First-principles data

Calculations on Au2GaSn8 [C2/m] with r2SCAN yield a V/N of 26.1 Å³/atom.
With r2SCAN+rVV10, we obtain for Br6K2SnZn [R3] a V/N of 35.5 Å³/atom.
With r2SCAN, we obtain for Au2SnSrZn [I-4m2] a V/N of 23.2 Å³/atom.
With r2SCAN+rVV10, we obtain for La3Pd2Sb4 [C2/m] a V/N of 26.8 Å³/atom.